{"formula": "Au4RhY5", "sg": "P4/mmm, No. 123", "case": "(110) slab, d_slab = 10.0 Å", "xc": "DFT-PBEsol", "surface energy per unit area [J/m2]": 1.1}
{"formula": "Se3Sn", "sg": "P21/m, No. 11", "case": "(100) slab, d_slab = 16.8 Å", "xc": "MS1", "surface energy per unit area [J/m2]": 0.1}
{"formula": "MoNb2", "sg": "I4/mmm, No. 139", "case": "(001) slab, d_slab = 9.7 Å", "xc": "MACE-MPA-0 (machine-learned potential)", "surface energy per unit area [J/m2]": 2.1}
{"formula": "AsCuGa2Se2", "sg": "Cmc21, No. 36", "case": "(010) slab, d_slab = 10.3 Å", "xc": "DFT-HSE06", "surface energy per unit area [J/m2]": 0.3}
{"formula": "Au2CuSr", "sg": "R-3m, No. 166", "case": "(10-10) slab, d_slab = 5.1 Å", "xc": "r2SCAN+SOC", "remark": "doubtful: it includes the strain energy of another functional's geometry", "surface energy per unit area [J/m2]": 0.9}
{"formula": "MgSSe3Zn3", "sg": "P3m1, No. 156", "case": "(11-20) slab, d_slab = 6.0 Å", "xc": "DFT-HSE06", "surface energy per unit area [J/m2]": 0.4}
{"formula": "CdO", "sg": "Fm-3m", "case": "(001) surface, 11.8 Å film", "measured": "CdO (Fm-3m): mean surface energy = 0.5 J/m² (rough surface enthalpy from heat of dissolution of powder, heat of solution calorimetry)", "xc": "DFT-r2SCAN", "surface energy per unit area [J/m2]": 0.8}
{"formula": "CoRu3", "sg": "P63/mmc, No. 194", "case": "(0001) slab, d_slab = 8.3 Å", "xc": "DFT-PBEsol", "surface energy per unit area [J/m2]": 2.9}
{"formula": "CoRuSi2Ta2", "sg": "R-3m, No. 166", "case": "(11-20) slab, d_slab = 3.9 Å", "xc": "BEEF-vdW", "remark": "doubtful: it includes the strain energy of another functional's geometry", "surface energy per unit area [J/m2]": 2.0}
{"formula": "Cu2HfTi3", "sg": "P4mm, No. 99", "case": "(110) slab, d_slab = 6.3 Å", "xc": "DFT-PBEsol", "surface energy per unit area [J/m2]": 2.2}
{"formula": "PbSnS3", "sg": "Pnma", "case": "(010) surface, 3.9 Å film", "xc": "DFT-r2SCAN", "surface energy per unit area [J/m2]": 0.2}
{"formula": "C2GeInSc4", "sg": "P-6m2, No. 187", "case": "(11-20) slab, d_slab = 6.6 Å", "xc": "DFT-r2SCAN", "surface energy per unit area [J/m2]": 1.4}